compound	symmetry	system	functional	remark	density of states within about 0.2 eV of the Fermi level [states/eV per atom]
BaAgSiGe2	I4mm	-	TASK	-	0.196
PbWF6	P312	-	LDA	doubtful: it relaxed to a cell whose proportions differ from the given one's by over 8%	1.532
delafossite PdCoO2	-	-	mTASK	-	0.112
CdPb2As2	R-3m	on the lattice of CdSn2As2	r2SCAN+rVV10	-	0.232